Calculated properties

formula; case; method; remark; transition-state energy relative to the adsorbed reactant [eV]
the reaction MoF6* → MoF5* + F* on Mo(110) precovered with 10.7 NH per nm²; 1.12 nm² cell; optB88-vdW//rev-vdW-DF2; "the same calculation in rev-vdW-DF2 missed its lab check on clean surfaces' barriers; DFT didn't follow the whole path"; 0.84
cyclo[CCHCH(O)CHCHCH](ads) → CHCCHCHCHCHO(ads) on Ru(0001); -; rev-vdW-DF2; this method missed its lab check; 0.85